First-principles data

Q: What does ωB97M(2) with measured sublimation enthalpies give for the reaction Mo((CH3)3CN)2(N(CH3)2)2(g) + 24 N2O(g) → Mo(s) + 12 CO2(g) + 15 H2(g) + 26 N2(g) (remark: the same calculation in ωB97M-V missed its lab check)?
A: The enthalpy of reaction at 298 K is -67.87 eV.